Simulation summary

r²SCAN gives BAl6P2As5 (space group Imm2) (biaxially strained by +0.5% in the (001) plane) a d_max from Al to its first coordination shell of 2.437 Å and a perpendicular strain ε_⊥ along the (001) normal of -0.424 %.